Simulation summary

GaN, $\mathrm{B_{Ga}}$ center, charge +1, spin 1/2, about C3v symmetry, nucleus: Ga with 4 N at 1.93 to 2.05 Å, 5.2 Å from the atom with the most spin, mean of 3 alike | PBEsol on HSE06 geometries | quadrupole coupling eQVzz/h of ⁶⁹Ga: 23.1 MHz | net spin on the atom (in its Voronoi cell): 0.001 electrons